NaRuO3 [P21/m] by r2SCAN → net spin moment 0.20 μ_B/atom
Rh3NiGa2 [P-3m1, #164], uniaxial strain ε = -1% along [1-100] by PBEsol → V/N 12.9 Å³/atom
Zr6GeSb2 [P-6, #174] by r2SCAN → density 7.226 g/cm³, mean NN distance 2.862 angstrom
Sr2IrPtGa4 [Amm2], -1.5% biaxial strain in the (001) plane by LDA → mean density of states in a window of roughly ±0.2 eV centred on E_F 0.466 states/eV per atom
Ba2TcSe4 [I4/mmm, #139], (100) biaxial strain, ε = +2.4% by vdW-DF-cx → mean density of states in a window of roughly ±0.2 eV centred on E_F 0.617 states/eV per atom
HfZr2Pd4Ge2Si2 [Immm, #71] by PBEsol → V/N 16.1 Å³/atom
RhAgNiAl5 [P3m1, #156], external pressure of 2 GPa by PBEsol → calculated bandgap energy 0.00 eV
CaFeO2 [P4/mmm, #123], external pressure of 4 GPa by r2SCAN (remark: doubtful) → mean density of states in a window of roughly ±0.2 eV centred on E_F 0.296 states/eV per atom, mean Fermi speed 3.852 10⁵ m/s